First-principles data

rev-vdW-DF2 predicts that Ir(100) with adsorbed CH$_3$C(O)O has a shortest O–Ir bond length between adsorbate and surface of 2.07 angstrom, a maximum C-H bond length within the adsorbate of 1.10 angstrom, a C–C bond length in the adsorbate of 1.50 angstrom and an intra-adsorbate C–O bond length of 1.27 angstrom.